Calculated properties

Li2O in Fm-3m, Ir substituting for Li, 1 in 32 | PBE0 | total magnetic moment per cell 2 μB | maximum spin magnetic moment on a single atom 1.473 μB
Zr4V8W4CN7 in #42 | hybrid DFT (HSE06) (remark: doubtful: it includes the strain energy of another functional's geometry) | heat of formation -0.77 eV atom⁻¹
MgCdSe2 in Cm | hybrid DFT (HSE06) | lattice parameter along the a axis 14.19 Å | b-axis length 4.284 Å | lattice constant c 7.391 Å | density 4.426 g/cc | average nearest-neighbour interatomic distance 2.597 Å | β angle of the conventional unit cell 100.1 degrees
InGaS3 in #169, Sn_In, substituted fraction x = 1/6 | MACE-MPA-0 (machine-learned potential) | substitution energy 0.78 eV
YRhSb in #216, Sc_Y, substituted fraction x = 1/8 | DFT (r2SCAN) | substitution energy 0.08 eV
Ca4ZrPd5 in #123 | PET-MAD-S 1.6 (machine-learned potential) | mean atomic volume 21.0 Å^3/atom
MnFe3Ni in #107 | SOGGA | net spin moment 1.69 μB/atom
RhPt2Bi4 in C2/m, (001) surface, 12.1 Å film | vdW-DF2 | WF 4.26 eV